## α-quartz SiO2 (space group P3121), (10-10) surface, 10.0 Å film
DFT (PBEsol) results
γ_surf: 1.99 J/m²
measured: surface energy 1 J/m² (quartz, single crystal, (10-10) face)

## monoclinic ZnMgBr4 (space group C2/m), isolated sheet, 3 layers
DFT (LDA) results
E_vac − E_CBM: 4.07 eV